When La4ScZn [P4/mmm] is calculated with r2SCAN meta-GGA, the resistivity–mean free path product along the worst axis is 39.8 ×10⁻¹⁶ Ω m² and the spin polarization of the current is -19 %.